According to PBEsol, MnCu₃N [P4/mmm] (remark: not the ground state) has a calculated band gap of 0.00 eV.

At the WC level, MgZnO2 [R-3m] shows a calculated band gap of 2.60 eV. When Mg0.5Zn0.5O (alloy) is measured, the band gap is 4.5 eV (film, metastable solid solution).